DFT results

1. AlScGa$_4$In$_2$O$_{12}$ (P1): SevenNet-0 (machine-learned potential) Hill-averaged shear modulus G$_H$ 57.86 GPa, VRH Young's modulus 152.5 GPa, highest Γ-point phonon frequency of the simulation cell 686.5 1/cm, E$_{mix}$ (ref. InGa$_2$AlO$_6$ and InGa$_2$ScO$_6$, both Cm) 0.912 meV atom⁻¹, Poisson's ratio (Hill) 0.318, polycrystalline longitudinal sound velocity 6.353 km/s
2. In8As3PSb4 (P3m1): PET-OMAD-S (machine-learned potential) Hill-averaged shear modulus G$_H$ 20.27 GPa, VRH Young's modulus 53.08 GPa, elastic constant C$_{11}$ 73.40 GPa, elastic constant C$_{12}$ 35.87 GPa, elastic constant C$_{13}$ 27.29 GPa, elastic constant C$_{33}$ 90.61 GPa
3. GaInSc$_3$N$_5$ (R3m): SevenNet-0 (machine-learned potential) Hill-averaged shear modulus G$_H$ 68.10 GPa, VRH Young's modulus 182.3 GPa, highest Γ-point phonon frequency of the simulation cell 617.5 1/cm, Poisson's ratio (Hill) 0.338, polycrystalline longitudinal sound velocity 6.997 km/s, v$_t$ (polycrystal) 3.460 km/s
4. In$_2$AlB$_3$N$_6$ (Cm): MACE-MPA-0 (machine-learned potential) Hill-averaged shear modulus G$_H$ 45.19 GPa, VRH Young's modulus 122.2 GPa, highest Γ-point phonon frequency of the simulation cell 1026 1/cm, E$_{mix}$ (ref. AlBN$_2$ and InBN$_2$, both Cm) 2.261 meV atom⁻¹
5. NbZrPb$_2$O$_6$ (P4/m): MACE-MPA-0 (machine-learned potential) Hill-averaged shear modulus G$_H$ 49.55 GPa, VRH Young's modulus 133.6 GPa, elastic constant C$_{11}$ 194.2 GPa, elastic constant C$_{12}$ 113.5 GPa, elastic constant C$_{13}$ 113.0 GPa, elastic constant C$_{33}$ 268.6 GPa
6. SnGe$_3$S$_8$ (I$\bar{4}$2m): PET-OMat-S+D3(BJ) (machine-learned potential) Hill-averaged shear modulus G$_H$ 17.04 GPa, VRH Young's modulus 43.98 GPa, highest Γ-point phonon frequency of the simulation cell 438.9 1/cm, E$_{mix}$ (ref. GeS$_2$ and SnS$_2$, both P42/nmc) 5.889 meV atom⁻¹, Poisson's ratio (Hill) 0.291
7. Ni$_3$Pd$_2$ (Immm): PET-OMat-S (machine-learned potential) Hill-averaged shear modulus G$_H$ 61.42 GPa, VRH Young's modulus 165.5 GPa
8. SnSi$_3$C$_4$ (P$\bar{4}$3m): PET-MAD-S 1.6 (machine-learned potential) Hill-averaged shear modulus G$_H$ 156.0 GPa, VRH Young's modulus 367.9 GPa, highest Γ-point phonon frequency of the simulation cell 828.9 1/cm, E$_{mix}$ (ref. SnC and SiC, both F$\bar{4}$3m) 108.1 meV atom⁻¹, Poisson's ratio (Hill) 0.179, hardness (Vickers, empirical estimate) 23.55 GPa
9. FeCo2Ni4 (R-3m): EAM (force field) Hill-averaged shear modulus G$_H$ 68.29 GPa, VRH Young's modulus 180.3 GPa, elastic constant C$_{11}$ 294.5 GPa, elastic constant C$_{12}$ 119.8 GPa, elastic constant C$_{13}$ 90.36 GPa, elastic constant C$_{33}$ 315.1 GPa
10. zinc blende AlP (F$\bar{4}$3m): DFT-PBE Hill-averaged shear modulus G$_H$ 46.85 GPa, VRH Young's modulus 118.2 GPa, elastic constant C$_{11}$ 125.5 GPa, elastic constant C$_{12}$ 61.31 GPa, elastic constant C$_{44}$ 60.37 GPa, Poisson's ratio (Hill) 0.262
11. MnTaO4 (C2/m): PET-OMat-S (machine-learned potential) Hill-averaged shear modulus G$_H$ 57.46 GPa, VRH Young's modulus 152.5 GPa, highest Γ-point phonon frequency of the simulation cell 860.0 1/cm, Poisson's ratio (Hill) 0.327, polycrystalline longitudinal sound velocity 5.985 km/s, v$_t$ (polycrystal) 3.034 km/s
12. Cs2Pb2BrCl5 (I4/mmm): MACE-MPA-0+D3(BJ) (machine-learned potential) Hill-averaged shear modulus G$_H$ 10.40 GPa, VRH Young's modulus 27.13 GPa, highest Γ-point phonon frequency of the simulation cell 258.4 1/cm, Poisson's ratio (Hill) 0.305, polycrystalline longitudinal sound velocity 2.989 km/s, v$_t$ (polycrystal) 1.584 km/s